Q: What does r2SCAN give for neutral Zr_Si (site 4 of 4) in Zr3NbSi4C8 in Pm (supercell of 32 atoms) (remark: doubtful: the average over energy may be far from the value at the Fermi level itself, and can even change the other way)?
A: The density of states within about 0.4 eV of the Fermi energy is 0.201 states/eV per atom.

Task: estimate the rVV10 result for HfSe3 in P2_1/m.
Answer: density of states within about 0.4 eV of the Fermi energy 0.142 states/eV per atom

Q: What does PBEsol give for the (110) RuPt5Pd4 surface in P4/mmm (7.7 Å thick)?
A: The computed band gap Eg is 0.00 eV.

Q: What does HSE06 give for the (001) CaMg4Au2 surface in P4_2/mnm (4.4 Å thick)?
A: The computed band gap Eg is 0.00 eV.